crystal & space group & system & method & remark & isotropic ²⁹Si hyperfine parameter A_iso [MHz] & axial spin-dipolar term b of the ²⁹Si A-tensor (A∥ = a_iso + 2b) [MHz] \\
\hline
diamond cubic Si & Fd-3m & Sb on Si's site next to interstitial Si, charge 0, spin 1/2, about Cs symmetry, nucleus: Si with 4 Si at 2.35 to 2.41 Å, 3.21 Å from the atom with the most spin, mean of 2 alike & PBEsol on HSE06 geometries & the isotropic part lacks core polarization & -75.8 & -1.74 \\